With r2SCAN+rVV10, we obtain for P-AuBr a computed minimum direct band gap of 1.755 eV. With PET-OMAD-S (machine-learned potential), we obtain for Li4AgCl5 (R-3m) (remark: without LO-TO splitting) a highest phonon wavenumber at q = 0 (without LO–TO splitting) of 395 cm-1. With DFT-PBEsol, we obtain for an ultrathin sheet of HfTiS2Se2 (+0.5% equibiaxial in-plane strain) an electron work function of 5.52 eV. With DFT (LDA), we obtain for Ba3Pb3Nb4S16 (C2/m) (remark: doubtful: it includes the strain energy of another functional's geometry) a heat of formation of -1.12 eV/atom. Calculations on SrZrN2 (R-3m) with GLLB-SC yield a computed band gap of 1.72 eV. Calculations on LuAlN2 (No. 123) with DFT-PBEsol yield a mean atomic volume of 11.1 Å3/atom. Calculations on Fe3TlTe3 (P63/m) (+2.4% uniaxial strain along [0001]) with DFT-PBE yield an average transverse strain of -0.613 %. Calculations on SrLaFeTiO6 (No. 216) (lattice fixed to that of BaLaFeTiO6) with SCAN yield a maximum atom-resolved spin moment of 4.117 μ_B. With LDA (VWN), we obtain for Hf2ZrMoC4 (No. 12) (strained +4.5% in shear between [100] and [010]) a near-Fermi-level density of states (DOS, window half-width ≈ 0.2 eV) of 0.359 states/eV per atom. Calculations on double perovskite Cs2CuBiCl6 (No. 225) (P = 4 GPa) with DFT-PBEsol yield a mean atomic volume of 25.5 Å3/atom. With PBE+D3(BJ), we obtain for BPO4 (No. 23) (+3% [100] uniaxial strain, lateral dimensions fixed) (remark: doubtful) a hole effective mass (harmonic mean over directions) of 3.506 m_e. With MACE-MPA-0 (machine-learned potential), we obtain for Mg2CdZnS4 (No. 99) (remark: without LO-TO splitting) a highest phonon wavenumber at q = 0 (without LO–TO splitting) of 301 cm-1. With revTPSS, we obtain for LiYSe2 (No. 166) a hole effective mass (harmonic mean over directions) of 0.609 m_e. Calculations on Ge3Si3N8 (No. 146) with DFT-PBE (remark: doubtful) yield a hole effective mass (harmonic mean over directions) of 1.536 m_e. Calculations on CaVSi (P4/nmm) with MACE-MPA-0 (machine-learned potential) yield a mean atomic volume of 21.1 Å3/atom. With DFT-PBE, we obtain for Hf3Si3N8 (No. 174) an effective mass of electrons of 0.42 m_e.